rev-vdW-DF2 predicts that Mg3Cd3Pt4Au2 (#139) (remark: doubtful: it includes the strain energy of another functional's geometry) has a ΔE_mix vs. P4/mmm Mg3Pt2Au and P4/mmm Cd3Pt2Au of -2.174 meV atom⁻¹.